Calculated properties

Crystal; Symmetry; Case; Theory; Remark; Calculated E_gap [eV]; experiment
Al2Ga2N3As; P3m1; uniaxial [0001] strain of -3.6%; OFR2; -; 0.00; -
AsSe; P21/c; +2% uniaxial strain along [010]; rev-vdW-DF2; -; 0.84; unstrained AsSe (amorphous): optical gap = 2.0 eV (approximate)
Cs3FeS4; I4/mmm; -; vdW-DF-C09; not the ground state; 0.00; -
BaSnF6; Fm-3m; -; MS0; -; 6.61; -